DFT results

Compound	Case	Functional	Remark	Result
P21/c monoclinic phase of HfO₂ with Sc dopants at 12.5% of cation sites and charge-neutralizing O vacancies at 3.12% of sites	stress-free, one quasi-random Hf28Sc4O62 cell	HSE06 on r2SCAN+rVV10 geometries	not checked against measurements	computed energy gap (counting any defect levels) 5.1 eV
wurtzite Al0.75Sc0.25N with B on 8.33% of the cation sites	(0001) film at -1% biaxial strain, one quasi-random Al32Sc12B4N48 cell	HSE06 on r2SCAN+rVV10 geometries	this method missed its lab check	computed energy gap (counting any defect levels) 3.5 eV
Al₀.₇₅Sc₀.₂₅N, layered hexagonal, buckling suppressed by constraint, Ga dopant on 8.33% of cation sites	clamped to the wurtzite phase's (0001) plane at -2% biaxial strain, one quasi-random Al32Sc12Ga4N48 cell	HSE06 on r2SCAN+rVV10 geometries	this method missed its lab check	computed energy gap (counting any defect levels) 3.0 eV
Ti-site co-substituted α-PbO₂-type TiO₂ (2 In + 2 Sb, 8-f.u. cell)	lowest arrangement found, stress-free, space group C2/c	HSE06 on r2SCAN+rVV10 geometries	not checked against measurements; the α-PbO2-type cell's phonons weren't tested	computed energy gap 4.4 eV
4-formula-unit perovskite SrTiO₃ cell containing 1 Sc and 1 Ta in place of Ti atoms	lowest arrangement found, stress-free, space group P1	r2SCAN+rVV10	not checked against measurements; its symmetry isn't settled	computed energy gap 2.7 eV
polar orthorhombic (Pca21) ZrO2 with Ca on 3.12% of the cation sites and compensating vacancies on 1.56% of the O sites	(001) film at 0% biaxial strain, one quasi-random Zr31CaO63 cell, uniform polarization reversal through the tetragonal structure	HSE06 on r2SCAN+rVV10 geometries	-	computed energy gap (at the transition state) 5.4 eV
Ge-substituted Al₀.₆₇Sc₀.₃₃N in the zinc blende structure, 18.8% of cation sites, charge-balanced by empty cation sites (6.25% of cation sites)	stress-free, one quasi-random Al20Sc16Ge9N48 cell	r²SCAN	the same calculation in HSE06 missed its lab check	computed energy gap (counting any defect levels) 2.0 eV
RP Sr₂TiO₄	(001) film clamped to the lattice of SrRuO3, space group I4/mmm	HSE06 on r2SCAN+rVV10 geometries	not checked against measurements	computed energy gap 3.5 eV
tetragonal (P42/nmc) ZrO2 with Ge on 6.25% of the cation sites	clamped to the polar phase's (001) plane at -2% biaxial strain, in its own lowest orientation, one quasi-random Zr30Ge2O64 cell	PBEsol	not checked against measurements	computed energy gap (counting any defect levels) 4.1 eV
a (100) superlattice of rutile TiO2 and HfO2	2 and 2 cation planes in turn, stress-free, space group Pc	DD-PBE0 on r2SCAN+rVV10 geometries	not checked against measurements	computed energy gap 4.0 eV
layered hexagonal (held flat) AlN with Sc on 8.33% of the cation sites	clamped to the wurtzite phase's (0001) plane at -1% biaxial strain, one quasi-random Al44Sc4N48 cell	LDA	the same calculation in HSE06 missed its lab check	computed energy gap (counting any defect levels) 2.5 eV
polar orthorhombic Hf₀.₅Zr₀.₅O₂ (space group Pca2_1) with 6.25% of the cations replaced by Y and 6.25% by Ta	(001) film at 0% biaxial strain, one quasi-random Hf14Zr14Y2Ta2O64 cell	r²SCAN	not checked against measurements	computed energy gap (counting any defect levels) 4.2 eV
layered hexagonal (held flat) GaN with Lu on 8.33% of the cation sites	clamped to the wurtzite phase's (0001) plane at +2% biaxial strain, one quasi-random Ga44Lu4N48 cell	HSE06 on r2SCAN+rVV10 geometries	this method missed its lab check	computed energy gap (counting any defect levels) 2.8 eV
HfO₂:Ca (Pca2₁, 6.25% cation-site substitution, 3.12% of O sites vacant for charge balance)	stress-free, one quasi-random Hf30Ca2O62 cell, uniform polarization reversal with oxygen crossing the cation planes, through Pbcm	HSE06 on r2SCAN+rVV10 geometries	-	computed energy gap (at the transition state) 4.9 eV
monoclinic (P21/c) Hf0.5Zr0.5O2 with Ti on 6.25% of the cation sites	clamped to the polar phase's (111) plane at +1% biaxial strain, in its own lowest orientation, one quasi-random Hf15Zr15Ti2O64 cell	LDA	not checked against measurements	computed energy gap (counting any defect levels) 3.3 eV
Hf₀.₂₅Zr₀.₇₅O₂:Sr (Pca2₁, 3.12% cation-site substitution, 1.56% of O sites vacant for charge balance)	stress-free, one quasi-random Zr24Hf7SrO63 cell	HSE06	not checked against measurements	computed energy gap (counting any defect levels) 5.1 eV
polar orthorhombic (Pca21) Hf0.5Zr0.5O2 with Gd on 6.25% of the cation sites, Ce on 3.12% of the cation sites and compensating vacancies on 1.56% of the O sites	stress-free, one quasi-random Zr15Hf14Gd2CeO63 cell, uniform polarization reversal with the polar and spacer layers swapping roles	HSE06 on r2SCAN+rVV10 geometries	4f levels left out	computed energy gap (at the transition state) 3.9 eV
monoclinic (P21/c) ZrO₂ with Gd on 6.25% and Ga on 6.25% of cation sites and compensating vacancies on 3.12% of O sites	stress-free, one quasi-random Zr28Gd2Ga2O62 cell	HSE06 on r2SCAN+rVV10 geometries	not checked against measurements; 4f levels left out	computed energy gap (counting any defect levels) 5.3 eV
wurtzite AlN with B on 8.33% of the cation sites, with the dopants filling whole columns along c	stress-free, Al44B4N48 cell	r²SCAN	the same calculation in HSE06 missed its lab check	computed energy gap (counting any defect levels) 5.0 eV
t-HfO₂ (space group P42/nmc) co-doped with 12.5% La and 6.25% Ce on cation sites plus 3.12% compensating V_O per O site	stress-free, one quasi-random Hf26La4Ce2O62 cell	HSE06	not checked against measurements; the tetragonal cell is distorted, and is tetragonal only on average	computed energy gap (counting any defect levels) 3.5 eV
polar orthorhombic (Pca2_1) ZrO₂, Gd on 6.25% of cation sites, Sc on 6.25% of cation sites, compensating O vacancies on 3.12% of O sites	stress-free, one quasi-random Zr28Gd2Sc2O62 cell	r2SCAN+rVV10	not checked against measurements; a more distorted form of the stress-free polar phase is lower; 4f levels left out	computed energy gap (counting any defect levels) 3.9 eV
wurtzite GaN alloyed with Y at 8.33% of the cation sites	(0001) film at 0% biaxial strain, one quasi-random Ga44Y4N48 cell	HSE06 on r2SCAN+rVV10 geometries	this method missed its lab check	computed energy gap (counting any defect levels) 3.2 eV
a bilayer of α-In2Se3-type In2S3 (fourfold side down) on α-In2Se3-type In2S3 (fourfold side up) in AcBbA BaAcB stacking	sites lettered from the bottom, anions in capitals	LDA	not checked against measurements; a layer's own planes slip at some shifts, so it may keep its form only by symmetry	computed energy gap 0.9 eV
polar orthorhombic (Pca21) HfO2 with Y on 12.5% of the cation sites and F on 6.25% of the anion sites	stress-free, one quasi-random Hf28Y4O60F4 cell, uniform polarization reversal with oxygen crossing the cation planes, through Pbcm	HSE06 on r2SCAN+rVV10 geometries	-	computed energy gap (at the transition state) 5.8 eV